Calculated properties

MgCu2O4 (space group I41/amd) by MACE-MPA-0 (machine-learned potential) -> volume per atom 12.1 Å3/atom
HgZnSe2 (space group P3m1, no. 156) by PBEsol -> volume per atom 25.5 Å3/atom
TiPtSi4 (space group R-3m, no. 166) by PBE -> volume per atom 16.2 Å3/atom
PtCu4 (space group R-3m, no. 166) by SevenNet-l3i5 (machine-learned potential) -> volume per atom 13.0 Å3/atom
LiAlTi2O6 (space group Pmm2) by PET-OMAD-S (machine-learned potential) -> volume per atom 12.2 Å3/atom
CoNi2B3 (space group C2/m, no. 12), pressure: 6 GPa by PBEsol -> volume per atom 7.6 Å3/atom
Ga4TeSe3 (space group P-3m1), P-3m1 order with 0% unlike pairs by LDA -> volume per atom 24.8 Å3/atom
KNiPS4 (space group P4_2/mnm, no. 136), (001) in-plane biaxial strain of +2% by r2SCAN -> volume per atom 27.2 Å3/atom